Simulation summary

Hf₂TiCoV₄Ge₄ (space group Amm2) by r²SCAN → average distance d_avg from Co to the 5 nearest atoms 2.610 Å